First-principles data

A (010) slab of WZrHfN₃ in Imm2 (film thickness 4.5 Å) was studied in PBE, where its surface energy σ equals 1.1 J/m2.
Within PBEsol, ZrBaO₃ in I4/mcm is found to have a cell length a of 5.910 angstrom and a c of 8.381 angstrom.
Bromine incorporated on the sulfur sublattice (4-fold site) in MnNb₄C₂S₄ in P2/m (doped with 12.5% bromine) was studied in PBE, where its electronic density of states near the Fermi level (within about 0.4 eV) equals 0.369 states/eV per atom, its spin polarisation near the Fermi level equals -4.93 %, its total spin magnetic moment of the cell equals 8.317 Bohr magnetons and its maximum spin magnetic moment on a single atom equals 3.744 Bohr magnetons.
A (100) slab of Al₄GaAs₅ in Imm2 (film thickness 4.0 Å) was studied in PBE, where its EA equals 3.7 eV.